According to r2SCAN+U, BaPrMn2O5 (space group P4/mmm, No. 123) has a nearest neighbours (Mn–O) of 2.01 Å, a nearest neighbours (Pr–O) of 2.51 Å and a nearest neighbours (Ba–O) of 2.82 Å.
At the r2SCAN level, ordered ZnSiAs1.5P0.5 (space group C2, No. 5) shows a nearest neighbours (Si–P) of 2.27 Å, a nearest neighbours (Si–As) of 2.36 Å and a nearest neighbours (Zn–P) of 2.37 Å.
According to r2SCAN, HgP2 (space group Pna21, No. 33) has a nearest neighbours (P–P) of 2.18 Å and a nearest neighbours (Hg–P) of 2.51 Å.
At the r2SCAN level, La3GaO6 (space group Cmc21, No. 36) shows a nearest neighbours (Ga–O) of 1.85 Å and a nearest neighbours (La–O) of 2.34 Å.
According to r2SCAN+rVV10, Cu2HgSiTe3Se (space group Cm, No. 8) has a nearest neighbours (Si–Se) of 2.32 Å, a nearest neighbours (Cu–Se) of 2.41 Å, a nearest neighbours (Si–Te) of 2.54 Å and a nearest neighbours (Hg–Se) of 2.77 Å.
At the r2SCAN+U level, CaCoF6 (space group R-3, No. 148) shows a nearest neighbours (Co–F) of 1.78 Å and a nearest neighbours (Ca–F) of 2.28 Å.
According to r2SCAN, K2ZrF6 (potassium hexafluorozirconate) (space group C2/c, No. 15) has a nearest neighbours (Zr–F) of 2.05 Å and a nearest neighbours (K–F) of 2.68 Å.
According to r2SCAN, rutile-type rhodium dioxide has a nearest neighbours (Rh–O) of 1.95 Å.
According to r2SCAN+rVV10, SrI2·H2O (space group Pnma, No. 62) has a nearest neighbours (O–H) of 0.97 Å, a nearest neighbours (Sr–O) of 2.68 Å and a nearest neighbours (H–I) of 2.88 Å.
At the r2SCAN+U level, brownmillerite-type Sr2MnAlO5 shows a nearest neighbours (Al–O) of 1.75 Å, a nearest neighbours (Mn–O) of 1.93 Å and a nearest neighbours (Sr–O) of 2.46 Å.
According to r2SCAN+rVV10, CaMgTe2 (space group R-3m, No. 166) has a nearest neighbours (Mg–Te) of 2.99 Å and a nearest neighbours (Ca–Te) of 3.15 Å.
At the r2SCAN level, melilite-type La2Be2GeO7 shows a nearest neighbours (Be–O) of 1.57 Å, a nearest neighbours (Ge–O) of 1.76 Å and a nearest neighbours (La–O) of 2.40 Å.